With r2SCAN+rVV10, we obtain for V2AlC (0001) deposited on BaGeO3 (001) a shortest interfacial contact distance of 1.90 Å and an interface dipole (ID) of 2.69 eV.

With r2SCAN+rVV10, we obtain for I4/mmm ZrAl3(001) on I4/mcm KN3(112) a shortest interfacial contact distance of 2.31 Å and an interface dipole (ID) of 2.28 eV.

With r2SCAN+rVV10, we obtain for HfB2 (0001) deposited on Zn2PN3 (100) a shortest interfacial contact distance of 2.36 Å and an interface dipole (ID) of 1.50 eV.

Calculations on Fddd TiSi2(111) on P-3m1 MgBe2N2(10-11) with r2SCAN+rVV10 yield a shortest interfacial contact distance of 1.91 Å and an interface dipole (ID) of 1.64 eV.

Calculations on P213 PtAl(100) on Fm-3m MgO(100) with r2SCAN+rVV10 yield a shortest interfacial contact distance of 1.89 Å and an interface dipole (ID) of 1.80 eV.

Calculations on LaSe (100) deposited on BaSiF6 (10-10) with r2SCAN+rVV10 yield a shortest interfacial contact distance of 2.67 Å and an interface dipole (ID) of 0.06 eV.

With r2SCAN+rVV10, we obtain for TaN (10-10) [P-6m2] deposited on ZnGeAs2 (100) a shortest interfacial contact distance of 1.94 Å and an interface dipole (ID) of 0.91 eV.

Calculations on PdCoO2 (0001) deposited on Ag2ZnSnS4 (103) with r2SCAN+rVV10 yield a shortest interfacial contact distance of 2.27 Å and an interface dipole (ID) of -0.76 eV.